Q: What does r2SCAN+U give for monoclinic divanadium pentoxide (space group #11)?
A: The formation energy per atom is -2.26 eV per atom.
When V2O5 (Pmmn) is measured, the formation enthalpy is -2.31 eV/atom (298 K).

Q: What does r2SCAN+rVV10 give for a (411)-oriented surface of cubic Pb4Bi3 (space group #220)?
A: The specific surface energy is 0.48 J m⁻².

Q: What does r2SCAN give for a (100)-oriented surface of tetragonal SrTi2SnO6 (space group #107) (remark: perhaps lowered by a distortion)?
A: The specific surface energy is 1.11 J m⁻².

Q: What does r2SCAN give for MnFe8Rh3 (space group Pmmm)?
A: The shear modulus μ is 81 GPa and the Young modulus is 213 GPa.

Q: What does a learned potential, on a structure that the potential relaxed and DFT didn't give for hexagonal Li3Pd2 (space group #194)?
A: The equilibrium volume V0 from ML force field relaxation only (no DFT relaxation) is 14.41 A^3/atom, the energy of formation ΔEf from a machine-learned interatomic potential at the geometry optimized with that potential rather than DFT is -0.310 eV per atom and the energy relative to competing phases from a machine-learning potential, on a geometry optimized with the potential but not with DFT is 59 meV per atom.

Q: What does HSE06 give for orthorhombic Sr2AgHgCdV3O12 (space group #73)?
A: The computed minimum direct energy gap is 3.58 eV.

Q: What does revTPSS give for Fe3Cu (space group Fm-3m)?
A: The density is 8.49 g/cm^3 and the total DOS at the Fermi energy is 0.70 per eV per atom.

Q: What does r2SCAN give for LiTaCoIn (space group F-43m)?
A: The formation energy per atom is -0.08 eV per atom.

Q: What does r2SCAN, Reuss's bound at 300 K give for tetragonal Ca2AlO4 (space group #139)?
A: The bulk modulus (Reuss bound) at room temperature calculated with r²SCAN is 133.7 GPa.

Task: estimate the r2SCAN result for tetragonal Be6GeO8 (space group #111).
Answer: density 3.62 g/cm^3, E_compound − E_competing phases 64 meV per atom and atomisation energy per atom 5.98 eV per atom

Task: estimate the r2SCANh result for cubic LaPtSb (space group #216).
Answer: computed electronic band gap 0.81 eV

Task: estimate the r2SCAN result for a (211)-oriented surface of tetragonal Li2Ti3Pt2AuIn3 (space group #119) (remark: may be polar).
Answer: specific surface energy 1.66 J m⁻²